{"compound": "In2K4O21Si8", "space_group": "P2_1/c, No. 14", "method": "DFT-r2SCAN", "energy above hull [meV/atom]": 0.0, "cohesive energy [eV/atom]": 5.75, "density [g/cm³]": 3.09}
{"compound": "C14H10N6S4Zn", "space_group": "P2_12_12, No. 18", "method": "r2SCAN+rVV10", "energy above hull [meV/atom]": 227, "cohesive energy [eV/atom]": 4.96, "density [g/cm³]": 1.73}